Crystal	System	Functional	Result
entrance-channel complex of the gas-phase BHCl₂ + AlH₃ → BH₂Cl + AlH₂Cl exchange reaction	singlet spin state	ωB97X-D3(BJ)	entropy at 298 K and 1 bar relative to the separated reactants -150.6 J/(mol K); B-Al distance (additional bond between the two reactants) 2.20 Å; B-Al Mayer bond order (additional bond between the two reactants) 0.38; H-Al distance (additional bond between the two reactants) 1.75 Å; H-Al Mayer bond order (additional bond between the two reactants) 0.42; total Hirshfeld charge on the first reactant's atoms -0.21 e
pre-reactive complex in the gas-phase reaction of Al(CH₃)₂Cl with CH₃C(O)OH forming Al(CH₃C(O)O)(CH₃)₂ and HCl	singlet spin state	ωB97X-D3(BJ)	entropy at 298 K and 1 bar relative to the separated reactants -175.9 J/(mol K); total Hirshfeld charge on the first reactant's atoms -0.22 e
prereaction complex for gas-phase formation of W(OOH)Cl₄ and HCl from WCl₅ and H₂O₂ by protonolysis	doublet spin state	ωB97X-D3(BJ)	entropy at 298 K and 1 bar relative to the separated reactants -155.8 J/(mol K); total Hirshfeld charge on the first reactant's atoms -0.15 e; net spin population on the first reactant's atoms 0.98
prereaction complex for gas-phase formation of Hf(NH₂)₄ and CH₃OH from Hf(CH₃O)(NH₂)₃ and NH₃ by protonolysis	singlet spin state	ωB97X-D3(BJ)	entropy at 298 K and 1 bar relative to the separated reactants -136.5 J/(mol K); total Hirshfeld charge on the first reactant's atoms -0.25 e
product complex of the gas-phase reaction Hf(CH3O)(MeCp)2(CH3) + HOSiH2OSiH2OH → Hf(OSiH2OSiH2OH)(MeCp)2(CH3) + CH3OH	singlet; path: proton relay through the neighboring OH; second reactant: a molecular model of a pair of neighbouring silanols; surface modeled: silica	ωB97X-D3(BJ)	entropy at 298 K and 1 bar relative to the separated reactants -197.7 J/(mol K); total Hirshfeld charge on the first reactant's atoms 0.19 e
prereaction complex for gas-phase formation of Sc(CH₃O)₃ and HBr from Sc(CH₃O)₂Br and CH₃OH by protonolysis	singlet spin state	ωB97X-D3(BJ)	entropy at 298 K and 1 bar relative to the separated reactants -145.6 J/(mol K); total Hirshfeld charge on the first reactant's atoms -0.25 e
the product complex of the gas-phase ligand exchange RuF5 + SiH(CH3)3 → RuHF4 + SiF(CH3)3	quartet	ωB97X-D3(BJ)	entropy at 298 K and 1 bar relative to the separated reactants -132.2 J/(mol K); total Hirshfeld charge on the first reactant's atoms -0.34 e; net spin population on the first reactant's atoms 3.02
entrance-channel complex of the gas-phase HfH₂I₂ + BH₃ → HfH₃I + BH₂I exchange reaction	singlet spin state	ωB97X-D3(BJ)	entropy at 298 K and 1 bar relative to the separated reactants -146.2 J/(mol K); Hf-B distance (additional bond between the two reactants) 2.27 Å; Hf-B Mayer bond order (additional bond between the two reactants) 0.56; Hf-H distance (additional bond between the two reactants) 2.09 Å; Hf-H Mayer bond order (additional bond between the two reactants) 0.32; H-B distance (additional bond between the two reactants) 1.25 Å